Simulation summary

Compound, Symmetry, Theory, Result
Pd4In3Ga, P4/mmm, r2SCAN, unscreened plasma energy of the conduction electrons 7.32 eV; minimum unscreened plasma energy over polarizations 6.70 eV; position of the lowest plasmon resonance 12.14 eV; plasmonic FOM (−Re ε/Im ε) at 633 nm 0.57; α_s (opaque sample) 30 %; visible transmittance T_vis at a film thickness of 10 nm 43 %
Cu2InCrO4, P-3m1, r²SCAN+U, rigidity modulus 50.0 GPa; E-modulus 135 GPa; transverse contraction ratio 0.35; D_calc 6.04 g cm⁻³; incompressibility K 146 GPa; elastic anisotropy index Aᵁ 2.5
Ba2LaPt4Sn3, P-4m2, r2SCAN, unscreened plasma energy of the conduction electrons 3.11 eV; minimum unscreened plasma energy over polarizations 2.05 eV; position of the lowest plasmon resonance 11.96 eV; plasmonic FOM (−Re ε/Im ε) at 633 nm 0.37; α_s (opaque sample) 48 %; visible transmittance T_vis at a film thickness of 10 nm 39 %
YVO4, P4/nbm, r2SCAN, electron band mass 1.50 m₀
ZrTaNb14, Cmmm, r2SCAN, "Drude plasma energy ħΩ_p 6.23 eV; root mean square (RMS) electron velocity on the Fermi surface 4.38 ×10⁵ m/s; ρ_0λ product 6.11 ×10⁻¹⁶ Ω m²; ħω_p,min 5.57 eV; highest plasma frequency ω_p in any direction 7.22 eV; ρ × λ (best axis) 4.51 ×10⁻¹⁶ Ω m²"
MgCuZn3, Cmcm, r2SCAN, "Drude plasma energy ħΩ_p 6.25 eV; root mean square (RMS) electron velocity on the Fermi surface 9.14 ×10⁵ m/s; ρ_0λ product 12.4 ×10⁻¹⁶ Ω m²; ħω_p,min 5.03 eV; highest plasma frequency ω_p in any direction 7.19 eV; ρ × λ (best axis) 10.2 ×10⁻¹⁶ Ω m²"
Mn2Co4Ga2C, I4/mmm, r2SCAN, B_0 200 GPa
SrLaAl, P6_3/mmc, r2SCAN, ε_2^inter(0.5 eV) 37; ε_2^inter(0.75 eV) 30; ε_2^inter(1 eV) 30; ε_2^inter(1.25 eV) 39; ε_2^inter(1.5 eV) 27; ε_2^inter(2 eV) 18
Li3CuB3O7, P-1, r²SCAN shifted to the HSE06 gap, static refractive index n(0) 1.62; ε_inf 2.61; 589 nm refractive index 1.63; double refraction at long wavelengths 0.157; Δn(589 nm) 0.168; Abbe's number 48
NbBeBi, Cmcm, r²SCAN+rVV10, formation energy per atom -0.2 eV per atom
NiSbS, P2_1/c, r2SCAN, density of states at the Fermi energy including spin-orbit interaction 0.41 per eV per atom
FeRhPdZn, F-43m, r2SCAN, formation energy per atom -0.4 eV per atom
Ag8P, I4/mmm, r2SCAN, "Drude plasma energy ħΩ_p 4.76 eV; root mean square (RMS) electron velocity on the Fermi surface 7.53 ×10⁵ m/s; ρ_0λ product 17.1 ×10⁻¹⁶ Ω m²; ħω_p,min 4.74 eV; highest plasma frequency ω_p in any direction 4.81 eV; ρ × λ (best axis) 16.4 ×10⁻¹⁶ Ω m²"
NiRh4Pt7, P-3m1, r2SCAN, per-atom electron population of the occupied Ni(3d) states 8.7; normalized first moment of the occupied Ni 3d projected density of states about E_F -2.28 eV; per-atom electron population of the occupied Rh(4d) states 8.2; normalized first moment of the occupied Rh 4d projected density of states about E_F -2.78 eV; per-atom electron population of the occupied Pt(5d) states 8.9; normalized first moment of the occupied Pt 5d projected density of states about E_F -3.70 eV
WCrMn, Imma, r2SCAN, elastic stiffness constant C11 428 GPa; elastic stiffness constant C12 138 GPa; elastic stiffness constant C13 178 GPa; elastic stiffness constant C22 399 GPa; elastic stiffness constant C23 149 GPa; elastic stiffness constant C33 347 GPa
CsK4GaO4, Pbca, r2SCAN, theoretical energy gap 3.0 eV